Calculated properties

Compound, Symmetry, Functional, Remark, Magnetic moment [μ_B/atom]
BaMn2Ge2O8, P-1, PBE+U, -, 0.61
Ca2OsGaO6, "Fm-3m, #225", r²SCAN, not the ground state, 0.30
Gd7Ni5In6Ge3, "P-6, #174", PBE+U, -, 2.40
Mg14CuCoO16, P4/mmm, GGA-PBE, doubtful: a reported test of magnetic order or of stability may not show what is said of it, 0.09